DFT results

discandium trisulfide (Sc2S3) (space group R-3c, No. 167), (10-10)-oriented surface, 5.5 Å slab
functional: GGA-PBEsol
specific surface energy: 0.9 J/m2

VMo2C2 (space group R-3m), (11-20) surface, 8.9 Å film
functional: GGA-PBEsol
specific surface energy: 3.3 J/m2

In4GaAs5 (space group I-4), (100) surface, 9.5 Å film
functional: r2SCAN meta-GGA
specific surface energy: 0.9 J/m2

Cu8Sn (space group I4/mmm, No. 139), (100)-oriented surface, 7.8 Å slab
functional: HSE06 hybrid DFT
remark: doubtful: it includes the strain energy of another functional's geometry
specific surface energy: 1.3 J/m2

HgAs2 (space group P-3m1), (11-20) surface, 5.5 Å film
functional: vdW-DF3-opt2
remark: doubtful: it includes the strain energy of another functional's geometry
specific surface energy: 0.5 J/m2

SrZnSb2 (space group I4/mmm, No. 139), (100)-oriented surface, 10.9 Å slab
functional: r2SCAN meta-GGA
specific surface energy: 0.6 J/m2

Cs2Al2P2S (space group C2/m, No. 12), (110)-oriented surface, 11.2 Å slab
functional: HSE06 hybrid DFT
specific surface energy: 0.3 J/m2

PdNi2Si4 (space group R-3m, No. 166), (10-11)-oriented surface, 12.6 Å slab
functional: HSE06 hybrid DFT
remark: doubtful: it includes the strain energy of another functional's geometry
specific surface energy: 1.5 J/m2

Pt3Au2Cu4 (space group C2/m, No. 12), (100)-oriented surface, 12.0 Å slab
functional: EAM (force field)
specific surface energy: 2.1 J/m2

LiMnIrO6 (space group P312, No. 149), (11-20)-oriented surface, 10.0 Å slab
functional: PET-OMat-S (machine-learned potential)
specific surface energy: 0.5 J/m2

NaTlO2 (space group I41/amd, No. 141), (101)-oriented surface, 4.3 Å slab
functional: OFR2
remark: doubtful: it includes the strain energy of another functional's geometry
specific surface energy: 0.5 J/m2

Au2Cu (space group P-62m, No. 189), (10-10)-oriented surface, 6.5 Å slab
functional: r2SCAN+D3(BJ)
specific surface energy: 1.5 J/m2

Mg3Ru2PtSn3 (space group P-62m, No. 189), (10-10)-oriented surface, 6.5 Å slab
functional: GGA-PBEsol
specific surface energy: 1.3 J/m2

ZrMnPt2 (space group I-4m2, No. 119), (100)-oriented surface, 7.8 Å slab
functional: PET-OMat-S (machine-learned potential)
specific surface energy: 1.9 J/m2

Rh5Zn (space group P4/mmm, No. 123), (101)-oriented surface, 10.5 Å slab
functional: r2SCAN+D3(BJ)-ATM
specific surface energy: 2.6 J/m2

Ba2MgAu (space group R3m, No. 160), (11-20)-oriented surface, 14.2 Å slab
functional: r2SCAN+SOC
remark: doubtful: it includes the strain energy of another functional's geometry
specific surface energy: 0.5 J/m2

NaCdAs (space group Pnma), (001) surface, 8.0 Å film
functional: HISS
remark: doubtful: it includes the strain energy of another functional's geometry
specific surface energy: 0.5 J/m2

La3RhSe2 (space group I4/mmm, No. 139), (110)-oriented surface, 12.1 Å slab
functional: r2SCAN meta-GGA
specific surface energy: 0.6 J/m2

Zn2InAl2 (space group I4/mmm, No. 139), (100)-oriented surface, 7.9 Å slab
functional: GGA-PBEsol
specific surface energy: 0.9 J/m2

ScIn2N3 (space group Immm, No. 71), (010)-oriented surface, 11.6 Å slab
functional: SCAN+rVV10
remark: doubtful: it includes the strain energy of another functional's geometry
specific surface energy: 1.2 J/m2

Mn2Ge (space group P-62m, No. 189), (10-10)-oriented surface, 5.6 Å slab
functional: r2SCAN meta-GGA
remark: doubtful
specific surface energy: 1.6 J/m2

Pt4Ni3Ga (space group I4/mmm), (100) surface, 9.6 Å film
functional: r2SCAN meta-GGA
remark: doubtful
specific surface energy: 2.1 J/m2

MnP-type RhSb, (001)-oriented surface, 12.6 Å slab
functional: r2SCAN+SOC
remark: doubtful: it includes the strain energy of another functional's geometry
specific surface energy: 1.0 J/m2

AuAlS2 (space group R-3m, No. 166), (11-20)-oriented surface, 12.3 Å slab
functional: r2SCAN meta-GGA
specific surface energy: 0.6 J/m2

Pt2CuIn (space group I4/mmm, No. 139), (100)-oriented surface, 4.0 Å slab
functional: GGA-PBEsol
specific surface energy: 1.7 J/m2

ordered Sn0.4Ge0.6Se0.4Te0.6 (space group R3m, No. 160), (11-20)-oriented surface, 6.3 Å slab
functional: HSE06 hybrid DFT
specific surface energy: 0.3 J/m2

ScFeGe (space group I4/mmm), (100) surface, 7.8 Å film
functional: HSE06 hybrid DFT
remark: doubtful: it includes the strain energy of another functional's geometry
specific surface energy: 1.6 J/m2

HfPt2Si2 (space group I4/mmm, No. 139), (100)-oriented surface, 3.9 Å slab
functional: GGA-PBEsol
specific surface energy: 1.6 J/m2

HfGe (space group Fm-3m, No. 225), (001)-oriented surface, 5.4 Å slab
functional: HSE06 hybrid DFT
remark: doubtful: it includes the strain energy of another functional's geometry
specific surface energy: 1.1 J/m2

Zn2HfO4 (space group Pbam), (010) surface, 9.6 Å film
functional: DFT-LDA
remark: doubtful: it includes the strain energy of another functional's geometry
specific surface energy: 0.6 J/m2

EuCd2Sb2 (space group P-3m1, No. 164), (0001)-oriented surface, 14.9 Å slab
functional: r2SCAN meta-GGA
specific surface energy: 0.4 J/m2

scandium sesquitelluride (Sc2Te3) (space group Fddd, No. 70), (100)-oriented surface, 8.1 Å slab
functional: HSEsol
remark: doubtful: it includes the strain energy of another functional's geometry
specific surface energy: 0.7 J/m2